Calculated properties

Bi1 Fr3 K1 Pt2 Sb3 (space group P2_1/m, monoclinic) was studied in G0W0 with spin-orbit coupling, where its theoretical band gap equals 1.06 eV.
Within DFT (r2SCAN), Sr3Y2Sb4 (space group C2/c) (no spin) is found to have a theoretical band gap of 0.50 eV.
Within r²SCAN+rVV10, MgPdInSb3 (space group Cm) is found to have a theoretical band gap of 0.00 eV.
Cs6 Mg1 S12 Sc4 Ti1 (space group P2/m, monoclinic) was studied in hybrid DFT (HSE06), where its theoretical band gap equals 2.11 eV.
Within r²SCAN+rVV10, In13 P11 S3 (space group Cc, monoclinic) is found to have a theoretical band gap of 1.08 eV.
cesium strontium silicide (Cs2SrSi4) (space group P2_13, cubic) was studied in hybrid DFT (HSE06), where its theoretical band gap equals 2.35 eV.
Within r²SCAN+U, mercury nickel oxide (HgNi3O4) (space group Pmmm, orthorhombic) is found to have a theoretical band gap of 0.00 eV.
Within HSEsol, Cu3 Li7 Na4 Sn1 Te9 (space group C222_1, orthorhombic) is found to have a theoretical band gap of 1.09 eV.